When an O atom (bonded to 3 Ga; 3.00 Å from the defect) at an O vacancy holding two H (charge 0; as two H on metals; the missing O was bonded to 1 In and 2 Ga; nearest metals Ga at 2.0 Å, Ga at 2.0 Å, In at 2.4 Å, Zn at 2.9 Å and Zn at 3.0 Å) in glassy InGaZnO4 is calculated with LAK on r2SCAN geometries (remark: such values missed their lab check; a learned potential made the glass), the C_Q(¹⁷O) is 4.79 MHz.